Calculated properties

Crystal; Symmetry; Case; Method; Remark; Result; experiment
HgGeS; P3m1, no. 156; -; PBEsol+D3(BJ); -; "density of states within about 0.2 eV of the Fermi level 0.203 states/eV per atom; mean Fermi velocity 6.867 10⁵ m/s"; -
Au2Sn3In; P-6m2, no. 187; -; SOGGA; -; volume 23.0 Å³/atom; -
ScGe2; Cmcm; +2% biaxial strain in the (001) plane, other dimensions held; r2SCAN+D3(BJ); -; "density of states within about 0.2 eV of the Fermi level 0.397 states/eV per atom; energy relative to the unstrained cell 8.600 meV/atom; mean in-plane stress, positive in tension 3.636 GPa"; -
BeMg3SeTeS2; Cm, no. 8; ε_[010] = -0.8%, uniaxial; PET-OMat-S+D3(BJ) (machine-learned potential); -; "energy relative to the unstrained cell 0.274 meV/atom; uniaxial stress, positive in tension -0.473 GPa"; -
SrAgSCl; P4/nmm, no. 129; ε_[001] = -1.2%, uniaxial; r2SCAN; -; volume 23.0 Å³/atom; -
Sr2AlNbO6; Fm-3m; -0.8% uniaxial strain along [110]; PBEsol; -; volume 11.7 Å³/atom; -
Ti2CO; R3m, no. 160; -; HSE06; -; "density of states within about 0.2 eV of the Fermi level 0.099 states/eV per atom; shear modulus (Hill average) 157.1 GPa; Young's modulus (Hill average) 388.8 GPa; elastic constant C11 500.6 GPa; elastic constant C12 121.1 GPa; elastic constant C13 104.8 GPa"; -
MgCdZnMoO6; R3; -; HSE06; -; "theoretical smallest direct gap 3.548 eV; hole mass (harmonic mean over directions) 2.074 m_e"; -
HfPdAgSn; F-43m; -; r2SCAN; without LO-TO splitting; top optical phonon 135 cm-1; -
Ti4In2CO; P-3m1; -; PBEsol; -; volume 14.3 Å³/atom; -
Li3Lu2ScS6; P-31m, no. 162; -; r2SCAN; -; volume 19.1 Å³/atom; -
Ga3Al2As4Sb; Cm; -; LDA; -; theoretical smallest direct gap 0.574 eV; -
BaCaSe2O6; R-3; -; PBEsol; -; elastic Debye temperature 305.4 K; -
VTiCN; P4/nmm, no. 129; -; MACE-MPA-0 (machine-learned potential); -; lowest optical phonon at the zone centre (negative if imaginary) 150.1 cm⁻¹; -
Fe3Ga; Immm, no. 71; -; LDA; -; net moment 1.24 μB/atom; -
Ba4AlGa3O10; Fmm2, no. 42; -; r2SCAN; -; theoretical band gap 1.40 eV; -
CdZn4S5; R3m, no. 160; -; Stillinger-Weber (force field); -; bulk modulus 80 GPa; -
Gd2S3-type Y2O3; -; -; HSE06+BSE; -; refractive index at 589 nm with excitons 2.102; Y2O3 (Ia-3): refractive index = 1.86 (at 4000 nm)
NaInO2; R-3m, no. 166; -; r2SCAN+D4; -; "lowest optical phonon at the zone centre (negative if imaginary) 156.9 cm⁻¹; mean electronic relative permittivity 3.572; long-wavelength refractive index (mean over directions) 1.890; birefringence (extraordinary less ordinary index) -0.214"; -
Sc2ZrAlN; P4/mmm, no. 123; -; r2SCAN; -; resistivity times mean free path, ρλ (along c) 12.81 10⁻¹⁶ Ω m²; -
Sr2RuGa; R3m; at 3 GPa; HSEsol; -; lowest optical phonon at the zone centre (negative if imaginary) 80.57 cm⁻¹; -
Hf4VRu; P4/mmm, no. 123; -; PBEsol; not the ground state; theoretical band gap 0.00 eV; -
PbZnSnTe3; Imm2; on the lattice of PbCdSnTe3; PBEsol; -; "mean distance to the nearest neighbour 2.990 Å; mean distance from the Zn site to its 6 nearest neighbours 2.997 Å"; -
Sc2B3C; Imm2, no. 44; -; HSE06; -; energy of formation -0.82 eV/atom; -